Calculated properties

At the harmonic transition-state theory on RPBE//rev-vdW-DF2 level, dissociation of adsorbed CH2 into adsorbed CH and an adsorbed H atom on Al-terminated γ-TiAl(110) shows a log₁₀ of the forward rate constant k_f (s⁻¹) at 200 °C of 9.0, a log₁₀ of the forward rate constant k_f (s⁻¹) at 300 °C of 9.7, a log₁₀ of the forward rate constant k_f (s⁻¹) at 400 °C of 10.3 and a lg(k_rev/s⁻¹) at 300 °C, site-normalised, unit coverages of 6.3.
At the harmonic transition-state theory on rev-vdW-DF2 level, HCOO(ads) → HCO(ads) + O(ads) on the Mo(110) surface (remark: this method missed its lab check on barriers) shows a log₁₀ of the forward rate constant k_f (s⁻¹) at 200 °C of 11.0, a log₁₀ of the forward rate constant k_f (s⁻¹) at 300 °C of 11.4, a log₁₀ of the forward rate constant k_f (s⁻¹) at 400 °C of 11.7 and a lg(k_rev/s⁻¹) at 300 °C, site-normalised, unit coverages of -2.3.
At the harmonic transition-state theory on RPBE//rev-vdW-DF2 level, H atom transfer from adsorbed SiHF3 to the Si-terminated TaSi2(10-12) surface, leaving SiF3* (remark: no saddle, as the path falls straight to the products) shows a log₁₀ of the forward rate constant k_f (s⁻¹) at 200 °C of 8.4, a log₁₀ of the forward rate constant k_f (s⁻¹) at 300 °C of 9.0, a log₁₀ of the forward rate constant k_f (s⁻¹) at 400 °C of 9.4, a lg(k_rev/s⁻¹) at 300 °C, site-normalised, unit coverages of 6.4 and a log10 of the fraction of gas-phase collisions with the surface that lead to reaction at 300 °C of -7.1.
According to harmonic transition-state theory on rev-vdW-DF2, the reaction Al(CH3)3* → Al(CH3)2* + CH3* on Al/Ni-terminated NiAl(110) precovered with 1.2 iPr-amd per nm² (1.64 nm² cell, iPr-amd: N,N'-diisopropylacetamidinate) (remark: this method missed its lab check on clean surfaces' barriers; the saddle has no imaginary mode on a rigid slab; may be too fast, as any rise to the separated fragments isn't counted) has a log₁₀ of the forward rate constant k_f (s⁻¹) at 200 °C of 11.7, a log₁₀ of the forward rate constant k_f (s⁻¹) at 300 °C of 11.9, a log₁₀ of the forward rate constant k_f (s⁻¹) at 400 °C of 12.1 and a log10(reaction probability per collision from the gas) at 300 °C, site blocking by the layer ignored of -2.4.
According to harmonic transition-state theory on rev-vdW-DF2, *SiBr2Cl → *SiBrCl + *Br on t-MoSi2(112) (tetragonal phase, Si-terminated) (remark: this method missed its lab check on barriers) has a log₁₀ of the forward rate constant k_f (s⁻¹) at 200 °C of 11.4, a log₁₀ of the forward rate constant k_f (s⁻¹) at 300 °C of 11.6, a log₁₀ of the forward rate constant k_f (s⁻¹) at 400 °C of 11.7 and a lg(k_rev/s⁻¹) at 300 °C, site-normalised, unit coverages of 8.0.
At the harmonic transition-state theory on optB88-vdW//rev-vdW-DF2 level, the decomposition SiCl3* → SiCl2* + Cl* over Si-terminated PtSi(011), indexed with b < a < c (remark: the same calculation in rev-vdW-DF2 missed its lab check on barriers) shows a log₁₀ of the forward rate constant k_f (s⁻¹) at 200 °C of 8.4, a log₁₀ of the forward rate constant k_f (s⁻¹) at 300 °C of 9.1, a log₁₀ of the forward rate constant k_f (s⁻¹) at 400 °C of 9.6 and a lg(k_rev/s⁻¹) at 300 °C, site-normalised, unit coverages of 6.2.
According to harmonic transition-state theory on optB88-vdW//rev-vdW-DF2, the reaction CH2CHCHO* + O* → CH2CHCO* + OH* on the Ru(0001) surface (remark: the same calculation in rev-vdW-DF2 missed its lab check on barriers) has a log10(k_f/s⁻¹) at 200 °C, per site at unit coverages of -2.3, a log10(k_f/s⁻¹) at 300 °C, per site at unit coverages of 0.4, a log10(k_f/s⁻¹) at 400 °C, per site at unit coverages of 2.2 and a lg(k_rev/s⁻¹) at 300 °C, site-normalised, unit coverages of 4.0.
According to harmonic transition-state theory on RPBE//rev-vdW-DF2, the dissociation step Al(L)I* → Al(L)* + I* (L = N,N'-dimethylacetamidinate) on the Al/Rh-terminated RhAl(110) slab (Me-amd: N,N'-dimethylacetamidinate) (remark: a pose with a barely broken bond is lower) has a log₁₀ of the forward rate constant k_f (s⁻¹) at 200 °C of 12.2, a log₁₀ of the forward rate constant k_f (s⁻¹) at 300 °C of 12.3 and a log₁₀ of the forward rate constant k_f (s⁻¹) at 400 °C of 12.3.
At the harmonic transition-state theory on rev-vdW-DF2 level, the reaction CHCHCHCC* → CCHCHCC* + H* on Mo/N-terminated β-Mo2N(001) (remark: this method missed its lab check on barriers) shows a log₁₀ of the forward rate constant k_f (s⁻¹) at 200 °C of 4.8, a log₁₀ of the forward rate constant k_f (s⁻¹) at 300 °C of 6.4, a log₁₀ of the forward rate constant k_f (s⁻¹) at 400 °C of 7.5 and a lg(k_rev/s⁻¹) at 300 °C, site-normalised, unit coverages of 6.2.
At the harmonic transition-state theory on r2SCAN+rVV10//rev-vdW-DF2 level, H atom transfer from adsorbed CH3CH to the Si-terminated Mo5Si3(110) surface, leaving CH3C* (remark: the same calculation in rev-vdW-DF2 missed its lab check on barriers) shows a log₁₀ of the forward rate constant k_f (s⁻¹) at 200 °C of 8.0, a log₁₀ of the forward rate constant k_f (s⁻¹) at 300 °C of 8.9, a log₁₀ of the forward rate constant k_f (s⁻¹) at 400 °C of 9.5 and a lg(k_rev/s⁻¹) at 300 °C, site-normalised, unit coverages of 4.8.
According to harmonic transition-state theory on rev-vdW-DF2, the reaction Hacac* → acac* + H* on Ir(111) (Hacac: acetylacetone (enol), acac: acetylacetonate) (remark: this method missed its lab check on barriers) has a log₁₀ of the forward rate constant k_f (s⁻¹) at 200 °C of 9.2, a log₁₀ of the forward rate constant k_f (s⁻¹) at 300 °C of 9.9, a log₁₀ of the forward rate constant k_f (s⁻¹) at 400 °C of 10.3, a lg(k_rev/s⁻¹) at 300 °C, site-normalised, unit coverages of 7.8 and a log10 of the fraction of gas-phase collisions with the surface that lead to reaction at 300 °C of 0.0.
According to harmonic transition-state theory on RPBE//rev-vdW-DF2, the reaction Ru(acac)(CO)2* → Ru(CO)2* + acac* on Al-terminated RuAl(100) (acac: acetylacetonate) (remark: an earlier saddle may be higher) has a log₁₀ of the forward rate constant k_f (s⁻¹) at 200 °C of 13.0, a log₁₀ of the forward rate constant k_f (s⁻¹) at 300 °C of 13.1, a log₁₀ of the forward rate constant k_f (s⁻¹) at 400 °C of 13.1 and a lg(k_rev/s⁻¹) at 300 °C, site-normalised, unit coverages of 9.3.
At the harmonic transition-state theory on r2SCAN+rVV10//rev-vdW-DF2 level, CHNCH* dissociation into HCN* and CH* on the Al/Co-terminated CoAl(110) surface (remark: the same calculation in rev-vdW-DF2 missed its lab check on barriers; the energy of spin polarization is rev-vdW-DF2's; the slab's lower magnetic state isn't used) shows a log₁₀ of the forward rate constant k_f (s⁻¹) at 200 °C of 9.2, a log₁₀ of the forward rate constant k_f (s⁻¹) at 300 °C of 10.0, a log₁₀ of the forward rate constant k_f (s⁻¹) at 400 °C of 10.5 and a lg(k_rev/s⁻¹) at 300 °C, site-normalised, unit coverages of -4.9.
At the harmonic transition-state theory on optB88-vdW//rev-vdW-DF2 level, the reaction SiF3CH3* → CH3* + SiF3* on Ru/Si-terminated CsCl-type RuSi(110) (remark: the same calculation in rev-vdW-DF2 missed its lab check on barriers; DFT didn't follow the whole path) shows a log₁₀ of the forward rate constant k_f (s⁻¹) at 200 °C of -2.8, a log₁₀ of the forward rate constant k_f (s⁻¹) at 300 °C of -0.4, a log₁₀ of the forward rate constant k_f (s⁻¹) at 400 °C of 1.2, a lg(k_rev/s⁻¹) at 300 °C, site-normalised, unit coverages of -0.4 and a log10 of the fraction of gas-phase collisions with the surface that lead to reaction at 300 °C of -12.9.
At the harmonic transition-state theory on r2SCAN+rVV10//rev-vdW-DF2 level, the reaction CH2CHCO* + O* → CH2CCO* + OH* on Rh(111) (remark: the same calculation in rev-vdW-DF2 missed its lab check on barriers; the slab's lower magnetic state isn't used) shows a log10(k_f/s⁻¹) at 200 °C, per site at unit coverages of -3.4, a log10(k_f/s⁻¹) at 300 °C, per site at unit coverages of -0.2, a log10(k_f/s⁻¹) at 400 °C, per site at unit coverages of 2.0 and a lg(k_rev/s⁻¹) at 300 °C, site-normalised, unit coverages of 2.9.
According to harmonic transition-state theory on rev-vdW-DF2, SiHN(CH3)2* → N(CH3)2* + SiH* on the Si-terminated C49-TiSi2(021) surface (a < c < b) (remark: this method missed its lab check on barriers) has a log₁₀ of the forward rate constant k_f (s⁻¹) at 200 °C of 11.5, a log₁₀ of the forward rate constant k_f (s⁻¹) at 300 °C of 11.9, a log₁₀ of the forward rate constant k_f (s⁻¹) at 400 °C of 12.1 and a lg(k_rev/s⁻¹) at 300 °C, site-normalised, unit coverages of 7.9.
At the harmonic transition-state theory on RPBE//rev-vdW-DF2 level, the loss of one H atom from adsorbed SiH2Cl2 to the Si/Ti-terminated Ti5Si3(0001) surface, leaving SiHCl2* and H* (remark: its magnetic state may differ from rev-vdW-DF2's; the program warned about an electronic state; the saddle has no imaginary mode on a rigid slab; it probably has a faster way to split) shows a log₁₀ of the forward rate constant k_f (s⁻¹) at 200 °C of 8.5, a log₁₀ of the forward rate constant k_f (s⁻¹) at 300 °C of 9.3 and a log₁₀ of the forward rate constant k_f (s⁻¹) at 400 °C of 9.8.
According to harmonic transition-state theory on RPBE//rev-vdW-DF2, the dissociation of SiBr3I* into SiBr3* and I* on the Si-terminated TiSi(210) surface (lattice parameters b < c < a) (remark: it probably has a faster way to split; DFT didn't follow the whole path) has a log₁₀ of the forward rate constant k_f (s⁻¹) at 200 °C of 8.8, a log₁₀ of the forward rate constant k_f (s⁻¹) at 300 °C of 9.5, a log₁₀ of the forward rate constant k_f (s⁻¹) at 400 °C of 10.0, a lg(k_rev/s⁻¹) at 300 °C, site-normalised, unit coverages of -2.7 and a log10 of the fraction of gas-phase collisions with the surface that lead to reaction at 300 °C of -8.4.
At the harmonic transition-state theory on optB88-vdW//rev-vdW-DF2 level, the reaction Ti(NH3)CpCl3* → Ti(HCl)(NH2)CpCl2* on N/Ti-terminated TiN(100) (remark: the same calculation in rev-vdW-DF2 missed its lab check on barriers; probably too high; only an estimate, as no saddle converged) shows a log₁₀ of the forward rate constant k_f (s⁻¹) at 200 °C of -14.7, a log₁₀ of the forward rate constant k_f (s⁻¹) at 300 °C of -9.4, a log₁₀ of the forward rate constant k_f (s⁻¹) at 400 °C of -5.7 and a common logarithm of the rate constant of the back reaction in s⁻¹ at 300 °C of -0.4.
At the harmonic transition-state theory on RPBE//rev-vdW-DF2 level, CH3C(C)O(ads) → CH3CC(ads) + O(ads) on the Cu(111) surface shows a log₁₀ of the forward rate constant k_f (s⁻¹) at 200 °C of -1.8, a log₁₀ of the forward rate constant k_f (s⁻¹) at 300 °C of 0.7, a log₁₀ of the forward rate constant k_f (s⁻¹) at 400 °C of 2.5 and a lg(k_rev/s⁻¹) at 300 °C, site-normalised, unit coverages of 3.7.
At the harmonic transition-state theory on r2SCAN+rVV10//rev-vdW-DF2 level, CCHCHCC(a) → CHCHCC(a) + C(a), IrAl(110), Al/Ir termination (remark: the same calculation in rev-vdW-DF2 missed its lab check on barriers; the barrier may be too low, as DFT didn't follow the whole path) shows a log₁₀ of the forward rate constant k_f (s⁻¹) at 200 °C of -5.7, a log₁₀ of the forward rate constant k_f (s⁻¹) at 300 °C of -2.4, a log₁₀ of the forward rate constant k_f (s⁻¹) at 400 °C of 0.0 and a lg(k_rev/s⁻¹) at 300 °C, site-normalised, unit coverages of 3.5.
According to harmonic transition-state theory on r2SCAN+rVV10//rev-vdW-DF2, AlH(acac)(ads) → AlH(ads) + acac(ads) on Ni(111) (acac: acetylacetonate) (remark: the same calculation in rev-vdW-DF2 missed its lab check on barriers; only an estimate, as no saddle converged; further bonds break past the saddle) has a log₁₀ of the forward rate constant k_f (s⁻¹) at 200 °C of -7.4, a log₁₀ of the forward rate constant k_f (s⁻¹) at 300 °C of -4.0, a log₁₀ of the forward rate constant k_f (s⁻¹) at 400 °C of -1.7 and a lg(k_rev/s⁻¹) at 300 °C, site-normalised, unit coverages of 6.6.
At the harmonic transition-state theory on r2SCAN+rVV10//rev-vdW-DF2 level, the loss of one CH3CH(CH2)CH3 ligand from Al(CH3CH(CH2)CH3)3Cl* to form Al(CH3CH(CH2)CH3)2Cl* + CH3CH(CH2)CH3* on the Al-terminated Al3Ti(110) facet (remark: the same calculation in rev-vdW-DF2 missed its lab check on barriers; no saddle, as the path falls straight to the products) shows a log₁₀ of the forward rate constant k_f (s⁻¹) at 200 °C of 8.3, a log₁₀ of the forward rate constant k_f (s⁻¹) at 300 °C of 9.1, a log₁₀ of the forward rate constant k_f (s⁻¹) at 400 °C of 9.7 and a lg(k_rev/s⁻¹) at 300 °C, site-normalised, unit coverages of 5.1.
According to harmonic transition-state theory on optB88-vdW//rev-vdW-DF2, H atom transfer from adsorbed SiH2F to the Si-terminated Mo3Si(110) surface, leaving SiHF* (remark: the same calculation in rev-vdW-DF2 missed its lab check on barriers) has a log₁₀ of the forward rate constant k_f (s⁻¹) at 200 °C of 10.7, a log₁₀ of the forward rate constant k_f (s⁻¹) at 300 °C of 11.2 and a log₁₀ of the forward rate constant k_f (s⁻¹) at 400 °C of 11.5.